{"formula": "Li₃O₄Pu", "sg": "I4/mmm, tetragonal", "xc": "r²SCAN+SOC", "magnetic moment per atom [μB/atom]": 0.36}
{"formula": "CoGe₂Ni₃", "sg": "P3m1, trigonal", "xc": "PET-OMat-S (machine-learned potential)", "remark": "without LO-TO splitting", "maximum zone-center phonon frequency (no LO-TO splitting) [cm⁻¹]": 296}
{"formula": "CdMnS₂", "sg": "Cm, monoclinic", "xc": "MACE-MPA-0 (machine-learned potential)", "volume [Å^3/atom]": 24.3}
{"formula": "Hf₇O₁₆Zn₂", "sg": "R3̄, rhombohedral", "xc": "r²SCAN", "density [g cm⁻³]": 9.327, "mean nearest-neighbor separation [Å]": 2.025, "lattice parameter a [Å]": 6.272, "c-axis lattice parameter [Å]": 25.66, "average Zn-site bond length (8 nearest neighbors) [Å]": 2.497}
{"formula": "powellite (CaMoO₄)", "xc": "vdW-DF-cx", "enthalpy of formation [eV/atom]": -2.76, "measured": "formation enthalpy = -1546 kJ/mol (powellite, tetragonal, 298 K)"}
{"formula": "V7Ni", "sg": "I4/mmm", "xc": "MEAM (force field)", "remark": "without LO-TO splitting", "maximum zone-center phonon frequency (no LO-TO splitting) [cm⁻¹]": 301}
{"formula": "Al₂In₂S₃Se", "sg": "C2/m, monoclinic", "case": "ordering with C2/m symmetry, 40% of pairs unlike", "xc": "MACE-MPA-0 (machine-learned potential)", "enthalpy of formation [eV/atom]": -0.76}
{"formula": "CuTa", "sg": "P2₁/m, monoclinic", "case": "same cell size and shape as TaRh", "xc": "GGA-PBEsol", "transverse wave speed cT in a polycrystalline solid [km s⁻¹]": 1.827, "Debye temperature from elastic constants [K]": 245.5}
{"formula": "CN₃NbZr₃", "sg": "Amm2, orthorhombic", "xc": "r²SCAN", "electronic density of states near the Fermi level (within about 0.2 eV) [states/eV per atom]": 0.310, "Voigt–Reuss–Hill shear modulus [GPa]": 167.3, "Hill-averaged Young's modulus [GPa]": 414.3, "ν_VRH": 0.238, "vL (polycrystal) [km s⁻¹]": 8.163, "transverse wave speed cT in a polycrystalline solid [km s⁻¹]": 4.785}
{"formula": "C₄HfMoNb₂", "sg": "C2/m, monoclinic", "xc": "vdW-DF-C09", "volume [Å^3/atom]": 11.2}
{"formula": "N₂Sc₄Te₃", "sg": "Pnma, orthorhombic", "case": "uniaxially strained by -1.5% along [100]", "xc": "HSE", "longest center-to-vertex distance in the Sc coordination polyhedron [Å]": 2.107, "mean transverse normal strain [%]": 0.421}
{"formula": "Ca₂InLaSi", "sg": "I4mm, tetragonal", "xc": "PET-MAD-S 1.6 (machine-learned potential)", "enthalpy of formation [eV/atom]": -0.46}
{"formula": "AgAuIn₆Ni₄", "sg": "P2/m, monoclinic", "xc": "r²SCAN", "volume [Å^3/atom]": 18.9}
{"formula": "Al₃Cu₂Pt", "sg": "P4/mmm, tetragonal", "xc": "HSE", "enthalpy of formation [eV/atom]": -0.51}
{"formula": "Ir₂LaSiSn", "sg": "I4mm, tetragonal", "xc": "rMS-RPBEl", "calculated band gap [eV]": 0.00}
{"formula": "NbPtPb", "sg": "P-62m", "xc": "r²SCAN", "volume [Å^3/atom]": 19.1}